Simulation summary

crystal & symmetry & system & theory & cell volume per atom [Å³ per atom] \\
\hline
BaGe$_{3}$Pd & I4mm & pressurized to 2 GPa & MACE-MPA-0 (machine-learned potential) & 21.9 \\
Al$_{2}$CuIrMo$_{2}$ & F222 & - & HSE06 & 14.7 \\